Computed values

When Mg₂Pt₄Pd₂B (I4/mmm, #139) is calculated with PET-OMAD-S (machine-learned potential) (remark: without LO-TO splitting), the maximum zone-center phonon frequency (no LO-TO splitting) is 668 cm-1.
We ran HISS+SOC on BeCd₂ZnSe₄ (R3m, #160) (lattice fixed to that of BeCd₂ZnS₄) and found that its calculated energy gap is 2.47 eV.
When Ca2CdTeO6 (R3) is calculated with r2SCAN+D3(BJ)-ATM, the minimum optical phonon frequency ω_min at the Γ point (imaginary modes negative) is 127.7 cm-1, the average high-frequency dielectric constant is 3.766, the long-wavelength refractive index n∞ averaged over polarisation directions is 1.940 and the optical birefringence (extraordinary minus ordinary) is -0.026.
We ran DFT (PBEsol) on CsTlTaSI₅ (Imm2, #44) and found that its cell volume per atom is 38.3 A^3/atom.